With HSE06 ΔSCF on r²SCAN+rVV10 geometries, we obtain for an Al atom (bonded to O and 2 C, and to 2 O of the surface) of intact adsorbed AlMe2(OiPr) on hydroxylated monoclinic HfO2(-111), with 2.3 terminal OH and 2.3 bridging OH per nm² (coverage 0.76 per nm²) (remark: not checked against measurements) an Al 2p3/2 core-level shift relative to Al bonded to O and 2 C in gas-phase AlMe2(OiPr) of -1.18 eV. With r²SCAN, we obtain for a Ga atom (bonded to 4 O; 3.48 Å from the defect) at an O vacancy (charge +2; the missing O was bonded to 3 In; nearest metals In at 1.9 Å, In at 2.3 Å, In at 2.3 Å, Ga at 3.0 Å and Ga at 3.5 Å) in amorphous InGaZnO4 quenched at 3 K/ps (remark: not checked against measurements; a learned potential made the glass; without the cell's charged background, about 0.2 eV higher per unit of positive charge; with the core hole its sign may differ) a Ga 1s binding energy shift in the initial-state approximation, relative to the Ga mean in the pristine film of 0.07 eV and an initial-state ΔBE(Ga 1s) vs. the same atom without the defect of 0.06 eV. Calculations on gaseous IrCp(CO)(NCMe) (name: (acetonitrile)(carbonyl)(cyclopentadienyl)iridium) with PBE0-D3(BJ)//ωB97X-D3(BJ) (remark: not checked against measurements) yield a VIE of 6.15 eV, an ionization energy (adiabatic) of 6.04 eV, an AEA to a weakly bound anionic complex of fragments of 0.42 eV and a vertical photodetachment energy of the anion (loosely associated fragments) of 2.19 eV. Calculations on C_{O} in ordered Hf0.5Zr0.5O2 (space group #65) (on the 4g site with 1 Hf + 2 Zr neighbours at a mean 2.10 Å) with DD-RSH-CAM yield a r_min(C–O), charge state q = +4 of 1.28 Å, an off-center distance of the C dopant, charge state +4 of 1.64 Å, a r_min(C–Zr), charge state q = -1 of 2.13 Å, an off-center distance of the C dopant, charge state -1 of 0.03 Å, a r_min(C–Zr), charge state q = -2 of 2.02 Å and an off-center distance of the C dopant, charge state -2 of 0.01 Å. With r²SCAN+rVV10, we obtain for S_Se in free-standing monolayer 1T-ZrSe2 a favoured charge state q for EF in the middle of the gap of 0.00 e. With r²SCAN (VASP), we obtain for Zr on Ga's site at the extrinsic stacking fault on (111) in GaAs (space group F-43m) (charge +1) (remark: not checked against measurements; uncertain by about 0.005 eV from the potential step across the fault) a dopant segregation energy at the site closest to the fault plane, taken from the side of the polar fault with the lower dopant energy, negative values meaning segregation is favored of -0.100 eV. With scalar-relativistic PBE0, we obtain for an isolated pair of neutral N and Mo atoms (lowest electronic state found, relative to the separate atoms) (remark: not checked against measurements) an interatomic potential at 0.15 Å of 9684.8 eV, an interatomic potential at 0.2 Å of 5700.4 eV, an interatomic potential at 0.25 Å of 3623.9 eV, an interatomic potential at 0.3 Å of 2380.4 eV, an interatomic potential at 0.35 Å of 1617.2 eV and an interatomic potential at 0.4 Å of 1136.1 eV. Calculations on the (Cu_{Zn}–V_{Zn}) defect complex in O1 Zn1 (charge 0, spin 3/2, about C1 symmetry, nucleus: O with 3 Zn at 2.00 to 2.01 Å, 3.89 Å from the atom with the most spin) with r²SCAN on HSE06 geometries (remark: another electronic state than HSE06's; sensitive to the k-mesh) yield a ¹⁷O quadrupole coupling constant of -6.62 MHz and a Voronoi atomic spin population ρ of 0.560 electrons.